Simulation summary

DFT-r2SCAN predicts that the (401) surface of Sm8Sb3O8 [C2/m] has a surface energy of 0.88 J/m2.

DFT-r2SCAN predicts that AlSiCN [Pmn21] has a reflectance at 58.4 nm by TDDFT of 33.3 %, a reflectance at 30.4 nm by TDDFT of 0.72 %, a depth of absorption at 58.4 nm by TDDFT of 10.2 nm and a depth of absorption at 30.4 nm by TDDFT of 42.5 nm.

DFT-r2SCAN predicts that the (201) surface of ScHf5N5 [C2/m] has a surface energy of 2.11 J/m2.

r2SCAN+U predicts that the (110) surface of pseudobrookite ferric titanate has a surface energy of 0.96 J/m2.